DFT results

transition-state theory on HSE06-D3(BJ)//r2SCAN+rVV10 run on adsorbate-free Ge(001)-(2×1) strained biaxially by −1.5% in the surface plane, reaction Si2H6(g) → SiH3* + SiH3* (dissociative adsorption; the two halves go to the two atoms of one dimer) at whichever two nearby dimer atoms give the lowest path (bare Ge and bare Ge), slab model with a 2.48 nm² lateral cell (remark: r2SCAN+rVV10 missed its lab check on barriers) finished: log10 of the reaction rate per free site in s⁻¹ from the gas at 1 Torr and 300 °C = -1.0, log10 of the reaction rate per free site in s⁻¹ from the gas at 1 Torr and 400 °C = -0.6, log10 of the reaction rate per free site in s⁻¹ from the gas at 1 Torr and 500 °C = -0.2, log10 of the surface reaction rate constant in s⁻¹, starting from the adsorbed state, at 300 °C = 3.6, log10 of the surface reaction rate constant in s⁻¹, starting from the adsorbed state, at 400 °C = 4.9, log10 of the surface reaction rate constant in s⁻¹, starting from the adsorbed state, at 500 °C = 5.9